Calculated properties

r2SCAN+SOC gives the (11-20) rhombohedral BaPdZnAl surface [R3m] (6.5 Å film) a calculated band gap of 0.00 eV.
PBEsol predicts that a film with its surfaces parallel to the (110) planes of Ba$_2$SrZn (about 8 Å thick, with Ca for the outermost Ba) has a density of states N(E) averaged over approximately E$_F$ ± 0.2 eV of 1.342 states/eV per atom.